First-principles data

Formula & Symmetry & System & Method & Remark & Result \\
\hline
(0001) surface of β-Si3N4 terminated by NH2 (6.0 nm⁻²) and NH (6.0 nm⁻²) & - & etch step (*N)2(*NH)Si(CF3) + HF(g) + H2O(g) → (*N)2SiF(CF3) + *NH2 + H2O(g) (HF breaking the Si-N back bond (to *NH), with H2O as the proton's relay), 1.50 nm² cell & r2SCAN+rVV10 & the path runs on past a lower adduct & length of the new Si-F bond in the product 1.67 Å; length of the new N-H bond in the product 1.00 Å \\
MoP & P-6m2 & Ge migration by the vacancy mechanism, on P's site, paired with a vacancy of P & DFT-r2SCAN & - & Bader charge of Ge (in the lowest state) -0.35 e; magnetic moment of Ge (in the lowest state) 0 μB; relaxation volume (in the lowest state) -2.3 Å³; shortest Ge-Mo distance (in the lowest state) 2.52 Å; shortest Ge-P distance (in the lowest state) 3.15 Å \\